DFT results

formula; symmetry; case; theory; remark; result
orthorhombic NbSi₂; Cmcm; +1.2% isotropic strain within the (001) plane; DFT-r2SCAN; -; "longest distance from Nb to its first shell of neighbours 3.016 Å; strain normal to the (001) plane -0.704 %"
rhombohedral V₂IrC; R3m; -; DFT-PBEsol; -; formation energy -0.59 eV/atom
monoclinic Pb₃SnS₄; C2/m; -; optPBE-vdW; -; theoretical band gap 0.35 eV
monoclinic InBiS₂; C2/m; -; optB88-vdW; doubtful: it includes the strain energy of another functional's geometry; formation energy -0.53 eV/atom
cubic Ba₂RuTaO₆; Fm-3m; -; DFT-r2SCAN; -; "density of states within about 0.2 eV of the Fermi level 0.338 states/eV per atom; spin polarisation near the Fermi level -99.83 %; largest spin moment on one atom 0.680 μB"
rhombohedral Zr₆AlC; R-3; -; DFT (LDA); -; formation energy -0.30 eV/atom
tetragonal Zr₂HfGa₅; I4mm; -; PET-OMat-S (machine-learned potential); doubtful: the cell is unstable against strain in DFT; "shear modulus (Hill average) 21.86 GPa; Young's modulus (Hill average) 61.22 GPa; elastic constant C11 133.3 GPa; elastic constant C12 87.75 GPa; elastic constant C13 82.02 GPa; elastic constant C33 148.9 GPa"
ZnCd2Al3Bi3Se3; Cm; on the lattice of ZnCd2Al3Bi3Te3; DFT-PBEsol; -; lowest optical phonon at the zone centre (negative if imaginary) 40.21 cm⁻¹
orthorhombic CaYIr₂Ga; Imm2; strained +4.5% in shear between [001] and [100]; DFT-r2SCAN; -; "mean distance to the nearest neighbour 2.703 Å; shortest distance from Ir to its first shell of neighbours 2.547 Å; longest distance from Ir to its first shell of neighbours 3.104 Å"
tetragonal Ge₂Sn; I-4m2; -; DFT-HSE06; -; volume 26.8 Å³/atom
Rh3Al; Pm-3m; on the lattice of Rh3Ga; vdW-DF2; -; "density of states within about 0.2 eV of the Fermi level 1.115 states/eV per atom; mean Fermi velocity 2.954 10⁵ m/s"
trigonal WSnS₂Se₂; P-3m1; -; vdW-DF2; without LO-TO splitting; highest zone-center phonon frequency 322 cm-1